First-principles data

TaW₈Pt (#129), (001) face by DFT-r2SCAN (remark: on (001), next to Pt) -> r²SCAN barrier height E_b for dissociative chemisorption of gaseous H₂O 0.17 eV, ΔE‡_diss(H₂O*, r²SCAN) 0.74 eV, E_TS(H₂O dissociation, r²SCAN) 0.17 eV, E_ads(dissociated H₂O, adjacent fragments, r2SCAN) -0.61 eV
Mn6Sc2O9 (P-31m) by DFT-r2SCAN -> crystallographic density D_x 4.86 g/cm^3, energy above the lowest-energy combination of other phases 73 meV/atom, cohesive energy of the solid 5.53 eV per atom
Ca₃MgSnTe₅ (#156), Hᵢ by the study of a defect (r²SCAN+rVV10, against HSE06's band edges, with one trapped carrier's self-interaction removed) -> formation energy of the defect with the Fermi level at mid-gap, under growth conditions that favour it 0.32 eV
LiMg₂Pt (#225) by DFT-r2SCAN -> cell volume per atom 16 Å³/atom
Ga₂Ti₂O₇ (#14) by DFT-HSE06 -> magnetic moment 0.0 Bohr magnetons per atom
Hf₄Ge₃ (#220) by DFT-r2SCAN -> crystallographic density D_x 11.62 g/cm^3, energy above the lowest-energy combination of other phases 76 meV/atom, cohesive energy of the solid 5.98 eV per atom, total DOS at the Fermi energy 0.54 per eV per atom
Na₂Ti₅O₁₀ (#63) by DFT-r2SCAN -> cell volume per atom 13 Å³/atom
TlSr₂NbO₆ (#14), neutral V_O, O-rich by DFT-PBEsol -> formation energy 2.6 eV
Ti₆Ta₃Au₄C₆ (#166) by DFT-r2SCAN -> magnetic moment 0.0 Bohr magnetons per atom
SrLaZnNbO₆ (#4), (10-2) face by DFT-r2SCAN -> specific surface energy 1.2 J/m^2
Ca₃Al₂As₄ (#58), Hᵢ by r²SCAN+rVV10, against HSE06's band edges -> donor transition level below the conduction band minimum 0.81 eV, acceptor charge transition level referenced to the VBM 0.60 eV, deepest defect level measured from the nearest band edge 0.60 eV, defect formation energy of interstitial hydrogen in the +1 charge state for E_F at the top of the valence band 0.92 eV
LuY₂CuO₆ (#13), neutral V_O by DFT-r2SCAN -> vacancy-induced change in total magnetic moment 2 Bohr magnetons